First-principles data

Ga3AlAs2Sb2 [P3m1], (11-20) surface, thickness t = 8.4 Å by DFT (PBE) → ionisation energy 5.0 eV